When the (001) surface of W2Mo5 (I4/mmm) (11.0 Å film) is calculated with r2SCAN (remark: doubtful), the density of states within about 0.2 eV of the Fermi energy is 0.812 states/eV per atom. We ran rev-vdW-DF2 on a (101̄0)-oriented surface of Y₃Ag₂Al (P3̄m1) (film thickness 4.4 Å) and found that its density of states within about 0.2 eV of the Fermi energy is 1.210 states/eV per atom. When the (001) surface of VPd2NiGe2 (P-4m2) (13.3 Å film) is calculated with PBEsol, the density of states within about 0.2 eV of the Fermi energy is 0.846 states/eV per atom, the spin polarization P close to the Fermi level is 3.93 % and the largest local spin magnetic moment μ_spin is 1.355 μB. We ran optPBE-vdW on a (101̄1)-oriented surface of Co₄Pd (R3̄m) (film thickness 4.4 Å) and found that its density of states within about 0.2 eV of the Fermi energy is 1.093 states/eV per atom, its spin polarization P close to the Fermi level is -73.35 % and its largest local spin magnetic moment μ_spin is 1.898 μB. We ran MS0 on a (0001)-oriented surface of TiZn₃ (P6₃/mmc) (film thickness 8.5 Å) and found that its density of states within about 0.2 eV of the Fermi energy is 0.681 states/eV per atom. We ran PBEsol on a (010)-oriented surface of CaMgNi₂In₄ (Amm2) (film thickness 4.2 Å) and found that its density of states within about 0.2 eV of the Fermi energy is 0.590 states/eV per atom. We ran SG4 on a (101)-oriented surface of ScW (P4/nmm) (film thickness 11.8 Å) and found that its density of states within about 0.2 eV of the Fermi energy is 1.243 states/eV per atom. When Nb₃W₃Mo₂ (Immm) is calculated with r2SCAN+D3(BJ)-ATM, the density of states within about 0.2 eV of the Fermi energy is 0.458 states/eV per atom. We ran r2SCAN on Nb₅Te₄ (I4/m) and found that its density of states within about 0.2 eV of the Fermi energy is 0.576 states/eV per atom. We ran r2SCAN on a (001)-oriented surface of CaLaSi₂ (Cmcm) (film thickness 13.1 Å) and found that its density of states within about 0.2 eV of the Fermi energy is 0.421 states/eV per atom. When a (110)-oriented surface of CV₂ (Pbcn) (film thickness 10.6 Å) is calculated with r2SCAN, the density of states within about 0.2 eV of the Fermi energy is 0.748 states/eV per atom. When Y2Cr2C3 (C2/m) is calculated with r2SCAN, the density of states within about 0.2 eV of the Fermi energy is 0.626 states/eV per atom. We ran HSE06 on a (001) film of Ba3Pd3Cu (about 15 Å thick (on the ordered crystal's own axes), with Pt for the outermost Pd) and found that its density of states within about 0.2 eV of the Fermi energy is 0.259 states/eV per atom. When a (0001)-oriented surface of Pd (R3̄m) (film thickness 4.5 Å) is calculated with MS1, the density of states within about 0.2 eV of the Fermi energy is 1.805 states/eV per atom. When a (100)-oriented surface of Fe₄CoPt₃ (I4/mmm) (film thickness 9.4 Å) is calculated with HSE06 (remark: doubtful: the cells may be in different spin or electronic states, so their differences needn't come from the stated change), the density of states within about 0.2 eV of the Fermi energy is 0.289 states/eV per atom, the spin polarization P close to the Fermi level is -30.67 % and the largest local spin magnetic moment μ_spin is 3.555 μB. When a (110)-oriented surface of La₅YAg₄ (P4/mmm) (film thickness 10.6 Å) is calculated with PBEsol, the density of states within about 0.2 eV of the Fermi energy is 1.255 states/eV per atom. When a two-dimensional crystal of Nb₂Se (P4/nmm) (layer number N = 1) is calculated with r2SCAN, the density of states within about 0.2 eV of the Fermi energy is 0.613 states/eV per atom. We ran mTASK on TiRuRhZn (F4̄3m) and found that its density of states within about 0.2 eV of the Fermi energy is 0.609 states/eV per atom and its mean magnitude of the group velocity on the Fermi surface is 4.532 10⁵ m/s. We ran HSE06 on a (010)-oriented surface of Ag₂Al (Cm) (film thickness 7.3 Å) (remark: doubtful) and found that its density of states within about 0.2 eV of the Fermi energy is 0.240 states/eV per atom. When CaNiSi₃ (I4mm) is calculated with HSE06, the density of states within about 0.2 eV of the Fermi energy is 0.241 states/eV per atom. When Co2ZnAl3 (P4/mmm) is calculated with MVS, the density of states within about 0.2 eV of the Fermi energy is 0.254 states/eV per atom, the spin polarization P close to the Fermi level is 35.89 % and the largest local spin magnetic moment μ_spin is 0.765 μB. When Mg₂ZnSi (Amm2) is calculated with HSE06, the density of states within about 0.2 eV of the Fermi energy is 0.227 states/eV per atom and the mean magnitude of the group velocity on the Fermi surface is 10.28 10⁵ m/s. When a (110)-oriented surface of TiTaMo₂ (P4mm) (film thickness 6.7 Å) is calculated with PBEsol, the density of states within about 0.2 eV of the Fermi energy is 1.224 states/eV per atom. When a (110) film of MgSc3In2 (about 8 Å thick, with Tl for the outermost In) is calculated with PBEsol, the density of states within about 0.2 eV of the Fermi energy is 1.354 states/eV per atom. When a (112̄0)-oriented surface of YPd₂ZnGa₂ (P3̄m1) (film thickness 8.5 Å) is calculated with r2SCAN (remark: doubtful), the density of states within about 0.2 eV of the Fermi energy is 0.443 states/eV per atom. We ran HISS+SOC on a (100)-oriented surface of HfNb₂Si₂ (P4/mbm) (film thickness 13.6 Å) and found that its density of states within about 0.2 eV of the Fermi energy is 0.387 states/eV per atom. When Ge₃Si₂C (I4̄m2) is calculated with r2SCAN, the density of states within about 0.2 eV of the Fermi energy is 0.024 states/eV per atom. When a (110)-oriented surface of Sc₄HfCu₅ (P4/mmm) (film thickness 9.0 Å) is calculated with r2SCAN, the density of states within about 0.2 eV of the Fermi energy is 0.917 states/eV per atom. When a (101)-oriented surface of Ti₃WIr₂ (P4/mmm) (film thickness 8.8 Å) is calculated with HSE06, the density of states within about 0.2 eV of the Fermi energy is 0.549 states/eV per atom. When a (100)-oriented surface of Ti₃Au₄Al (I4/mmm) (film thickness 8.8 Å) is calculated with PBEsol, the density of states within about 0.2 eV of the Fermi energy is 0.919 states/eV per atom, the spin polarization P close to the Fermi level is 9.32 % and the largest local spin magnetic moment μ_spin is 0.957 μB. When the (010) surface of Sc5MoN6 (C2/m) (4.7 Å film) is calculated with PBEsol, the density of states within about 0.2 eV of the Fermi energy is 0.486 states/eV per atom. When the (010) surface of Ru2Co3Ni2 (Cm) (5.3 Å film) is calculated with r2SCAN, the density of states within about 0.2 eV of the Fermi energy is 0.988 states/eV per atom, the spin polarization P close to the Fermi level is -41.95 % and the largest local spin magnetic moment μ_spin is 2.159 μB.